First-principles data

Within transition-state theory on r2SCAN+rVV10, the reaction PC4H10O3* → C4H8 + PH2O3* at a full inhibitor layer of butylphosphonic acid (bound by BuPO3H2 → PC4H10O3* + ½ H2; 5.6 per nm²) on clean TiN(100) (A = 1.78 nm² per cell) (remark: this method missed its lab check on layers' densities and losses; other bonds change too; the saddle may be that of another motion; with estimated vibrations) is found to have a forward Arrhenius parameter lg(A/s⁻¹) at 250 °C of 13.3 and a 250 °C rate constant in the forward direction, as log10(k/s⁻¹) of -30.3. The reaction MoF6 → MoF4* + F* + F* at a full inhibitor layer of aniline (bound by aniline → C6H6N* + ½ H2; 2.6 per nm²) on clean Mo(110) (1.54 nm² supercell, gas pressure 10 Pa) was studied in transition-state theory on r2SCAN+rVV10 (remark: not checked against measurements; each molecule is taken to wait as the bound ion; the adsorbed precursor is ionized, so this holds only at about one per cell; the inhibitors move aside, over an unknown barrier; the product can fall back, so it assumes a further step that takes 1 s; with estimated vibrations), where its log10 of the net rate per site in s⁻¹ at 250 °C, for this reaction in the absence of competing ones equals 3.7, its log10 of the net rate per site in s⁻¹ at 400 °C, for this reaction in the absence of competing ones equals 3.1 and its log10 of the net rate per site in s⁻¹ at 550 °C, for this reaction in the absence of competing ones equals 2.3. Within transition-state theory on rev-vdW-DF2//r2SCAN+rVV10, the reaction [CHO2]* + Hf(NMe2)4 → NMe2* + [CHO2]Hf(NMe2)3* (Hf(NMe2)4 = tetrakis(dimethylamido)hafnium) at a full inhibitor layer of HCOOH (bound by HCOOH + OH* → CHO2* + H2O; 6.7 per nm²), less one molecule per cell, on non-crystalline HfO₂ with 6.7 surface OH groups per square nanometer (1.19 nm² supercell, gas pressure 10 Pa) (remark: not checked against measurements; from a constrained structure, not a true saddle; one patch of a glass that a learned potential made; the product can fall back, so it assumes a further step that takes 1 s; with estimated vibrations) is found to have a log10 of the net rate per site in s⁻¹ at 250 °C, for this reaction in the absence of competing ones of -8.1 and a log10 of the net rate per site in s⁻¹ at 350 °C, for this reaction in the absence of competing ones of -10.2. Within optB88-vdW//r2SCAN+rVV10, the reaction [C4H9S]* + Ru(EtCp)2 → EtCp* + [C4H9S]Ru(EtCp) (Ru(EtCp)2 = bis(ethylcyclopentadienyl)ruthenium) at a full inhibitor layer of butanethiol (bound by BuSH → C4H9S* + ½ H2; 7.0 per nm²), less one molecule per cell, on clean Rh(111) (A = 0.99 nm² per cell) (remark: not checked against measurements; an inhibitor lifts off the surface, over an unknown barrier; from a constrained structure, not a true saddle; its electronic state is in doubt; r2SCAN+rVV10's magnetism here may be an artefact; the reference layer relaxed to a lower form) is found to have a transition-state energy relative to the separated reactants of 6.27 eV and a ΔE‡ (from the adsorbed state) of 7.20 eV. Within transition-state theory on optB88-vdW//r2SCAN+rVV10, ZrCl4 adsorbed on a full inhibitor layer of aniline (bound by aniline → C6H6N* + ½ H2; 2.7 per nm²) on clean W(110) (A = 1.48 nm² per cell) (remark: not checked against measurements; with estimated vibrations) is found to have an Arrhenius parameter Ea of molecular desorption at 250 °C of 0.70 eV, a base-10 logarithm of the rate constant for desorption of the intact molecule in s⁻¹ at 150 °C of 9.4, a base-10 logarithm of the rate constant for desorption of the intact molecule in s⁻¹ at 250 °C of 11.0 and a base-10 logarithm of the rate constant for desorption of the intact molecule in s⁻¹ at 350 °C of 12.0. The reaction Hf(NMe2)4 → Hf(NMe2)3* + NMe2* (Hf(NMe2)4 = tetrakis(dimethylamido)hafnium) at a full inhibitor layer of butanethiol (bound by BuSH → C4H9S* + H*; 3.6 per nm²), less one molecule per cell, on CoSi₂(111) terminating in a Si-Co-Si sandwich layer, without adsorbates (1.10 nm² supercell, gas pressure 10 Pa) was studied in transition-state theory on optB88-vdW//r2SCAN+rVV10 (remark: not checked against measurements; an unconfirmed saddle; the product can fall back, so it assumes a further step that takes 1 s; with estimated vibrations), where its log10 of the net rate per site in s⁻¹ at 150 °C, for this reaction in the absence of competing ones equals -26.2, its log10 of the net rate per site in s⁻¹ at 250 °C, for this reaction in the absence of competing ones equals -24.9 and its log10 of the net rate per site in s⁻¹ at 350 °C, for this reaction in the absence of competing ones equals -24.3. MoO2Cl2 adsorbed on a full inhibitor layer of (dimethylamino)dimethyl(3,3,3-trifluoropropyl)silane (bound by SiMe2(C2H4CF3)(NMe2) + H* → SiC5H10F3* + C2H7N; 2.1 per nm²), less one molecule per cell, on amorphous SiO2 with 4.1 OH per nm² (1.45 nm² cell) was studied in ωB97M-V//r2SCAN+rVV10 (remark: not checked against measurements; one patch of a glass that a learned potential made; the slab has a lower form), where its molecular ΔE_ads (negative for binding) equals -0.79 eV. Within transition-state theory on r2SCAN+rVV10, the reaction Mn(iPr-amd)2 → Mn(iPr-amd)* + iPr-amd* (Mn(iPr-amd)2 = bis(N,N'-diisopropylacetamidinato)manganese) on clean Cu(111) (1.48 nm² supercell, gas pressure 10 Pa) (remark: this method missed its lab check on sticking probabilities; crowded by its periodic images; from a constrained structure, not a true saddle; the adsorbed molecule has a nearly broken bond; the product can fall back, so it assumes a further step that takes 1 s; with estimated vibrations) is found to have a log10 of the net rate per site in s⁻¹ at 150 °C, for this reaction in the absence of competing ones of 3.8, a log10 of the net rate per site in s⁻¹ at 250 °C, for this reaction in the absence of competing ones of 3.5, a log10 of the net rate per site in s⁻¹ at 350 °C, for this reaction in the absence of competing ones of 3.2 and a log10 of the net rate per site in s⁻¹ at 450 °C, for this reaction in the absence of competing ones of 1.1. Bis(hexafluoroacetylacetonato)copper adsorbed on bare Ru(0001) (1.57 nm² cell) was studied in r2SCAN+rVV10 (remark: crowded by its periodic images; the adsorbed molecule has a nearly broken bond), where its molecular ΔE_ads (negative for binding) equals -5.53 eV. The reaction Cl* + Hf(NEtMe)4 → NEtMe* + HfCl(NEtMe)3 (Hf(NEtMe)4 = tetrakis(ethylmethylamido)hafnium) on β-Si₃N₄(0001) (surface coverage per nm²: 6.0 Cl, 6.0 NH) (A = 1.50 nm² per cell) was studied in ωB97M-V//r2SCAN+rVV10 (remark: r2SCAN+rVV10 missed its lab check on barriers), where its ΔE‡ (from the adsorbed state) equals 2.36 eV and its transition-state energy relative to the separated reactants equals 1.58 eV. Within optB88-vdW//r2SCAN+rVV10, the reaction Ru(EtCp)* + H2 → RuH(EtCp)* + H* (with that H on an atom that held the fragment) on amorphous WO3 with 4.1 OH per nm² (a model of tungsten's native oxide), carrying the product of O-H* + Ru(EtCp)(NC4H4) → O-Ru(EtCp)* + pyrrole (A = 1.46 nm² per cell) (remark: not checked against measurements; one patch of a glass that a learned potential made; the reference surface relaxed to a lower form) is found to have a transition-state energy relative to the separated reactants of 0.94 eV and a ΔE_rxn (separated reactants → adsorbed products) of 0.45 eV. Within r2SCAN+rVV10, H2 adsorbed on amorphous MoO3 with 4.1 OH per nm² (a model of molybdenum's native oxide), carrying the product of O-H* + Mo(NtBu)2(NMe2)2 → O-Mo(NtBu)2(NMe2)* + HNMe2 (A = 1.46 nm² per cell) (remark: not checked against measurements; one patch of a glass that a learned potential made) is found to have a molecular ΔE_ads (negative for binding) of -0.10 eV. Bis(ethylcyclopentadienyl)ruthenium adsorbed on a full inhibitor layer of trimethoxy(propyl)silane (bound by Si(nPr)(OMe)3 → SiC6H15O3* + ½ H2; 1.4 per nm²) on clean Co(0001) (A = 1.47 nm² per cell) was studied in transition-state theory on r2SCAN+rVV10 (remark: not checked against measurements; the inhibitors move aside, over an unknown barrier; with estimated vibrations), where its Arrhenius parameter Ea of molecular desorption at 250 °C equals 0.81 eV, its log10 of the pre-exponential for desorption of the adsorbed molecule without reaction, in s⁻¹, at 250 °C equals 18.2, its base-10 logarithm of the rate constant for desorption of the intact molecule in s⁻¹ at 150 °C equals 8.5, its base-10 logarithm of the rate constant for desorption of the intact molecule in s⁻¹ at 250 °C equals 10.4 and its base-10 logarithm of the rate constant for desorption of the intact molecule in s⁻¹ at 350 °C equals 11.6. The reaction [C4H9S]* + Ru(EtCp)2 → EtCp* + [C4H9S]Ru(EtCp) (Ru(EtCp)2 = bis(ethylcyclopentadienyl)ruthenium) at a full inhibitor layer of butanethiol (bound by BuSH + OH* → C4H9S* + H2O; 5.5 per nm²) on OH-terminated wurtzite ZnO(0001) with a bridging hydroxyl density of 5.6 nm⁻² (1.44 nm² supercell, gas pressure 10 Pa) was studied in transition-state theory on optB88-vdW//r2SCAN+rVV10 (remark: not checked against measurements; from a constrained structure, not a true saddle; the final products' energy is unknown; the polar slab has an unscreened field; with estimated vibrations), where its log10 of the net rate per site in s⁻¹ at 150 °C, for this reaction in the absence of competing ones equals -99.2, its log10 of the net rate per site in s⁻¹ at 250 °C, for this reaction in the absence of competing ones equals -80.4 and its log10 of the net rate per site in s⁻¹ at 350 °C, for this reaction in the absence of competing ones equals -67.6. The reaction Mo(CO)3(cht·H)* + H2 → MoH(CO)3* + cht·H2 on amorphous TiO₂ with 4.1 OH·nm⁻² following the surface reaction O-H* + Mo(cht)(CO)₃ → O-Mo(CO)₃(cht·H)* (A = 1.46 nm² per cell) was studied in optB88-vdW//r2SCAN+rVV10 (remark: not checked against measurements; one patch of a glass that a learned potential made), where its ΔE‡ (from the adsorbed state) equals 1.15 eV, its transition-state energy relative to the separated reactants equals 1.03 eV, its ΔE_rxn (separated reactants → adsorbed products) equals 0.09 eV, its overall reaction energy, separated reactants to separated products equals 1.04 eV, its ΔE_rxn (separated reactants → separated products, surface annealed) equals 0.43 eV and its E_des of the gaseous product equals 0.95 eV. The reaction Si3H8 → SiH(SiH3)2* + H* on adsorbate-free Ge(100) with p(2×2) dimer buckling (A = 1.28 nm² per cell) was studied in HSE06-D3(BJ)//r2SCAN+rVV10 (remark: r2SCAN+rVV10 missed its lab check on barriers; a lower path may exist), where its ΔE‡ (from the adsorbed state) equals 0.66 eV and its transition-state energy relative to the separated reactants equals -0.44 eV. The reaction Ru(C6H6)(chd·H)* + H2 → RuH(C6H6)* + chd·H2 on amorphous Al₂O₃ surface with an OH density of 7.2 nm⁻² and chemisorbed O-Ru(C₆H₆)(chd·H)* formed when Ru(C₆H₆)(chd) reacts at O-H* with H transferred to the chd ligand (1.11 nm² supercell, gas pressure 10 Pa) was studied in transition-state theory on r2SCAN+rVV10 (remark: not checked against measurements; a higher saddle may lie on the way; a lower path may exist; one patch of a glass that a learned potential made; the slab has a lower form), where its log10 of the net rate per site in s⁻¹ at 150 °C, for this reaction in the absence of competing ones equals -9.8, its log10 of the net rate per site in s⁻¹ at 250 °C, for this reaction in the absence of competing ones equals -6.4, its log10 of the net rate per site in s⁻¹ at 350 °C, for this reaction in the absence of competing ones equals -4.2 and its log10 of the net rate per site in s⁻¹ at 450 °C, for this reaction in the absence of competing ones equals -2.6. Within transition-state theory on optB88-vdW//r2SCAN+rVV10 (no better than guessing on published processes), the initial uptake of Mo(CO)6 with no inhibitor on bare Mo(110) versus hydroxylated wurtzite ZnO(0001), with 5.6 bridging OH per nm² (precursor partial pressure 10 Pa) (remark: r2SCAN+rVV10 missed its lab check on sticking probabilities; first steps on ideal surfaces, not a film's selectivity; the limits are for a further step that takes 1 s or no time; this approach missed its lab check on selectivity; uptake on Mo(110) may be too high) is found to have a lower limit of log10 of the uptake-rate ratio Mo(110)/ZnO at 150 °C of 2.5, a lower limit of log10 of the uptake-rate ratio Mo(110)/ZnO at 250 °C of 3.0, a lower limit of log10 of the uptake-rate ratio Mo(110)/ZnO at 350 °C of 3.3, an upper limit of the common logarithm of the uptake rate on Mo(110) divided by that on ZnO, 150 °C of 5.0, an upper limit of the common logarithm of the uptake rate on Mo(110) divided by that on ZnO, 250 °C of 7.6 and an upper limit of the common logarithm of the uptake rate on Mo(110) divided by that on ZnO, 350 °C of 7.0.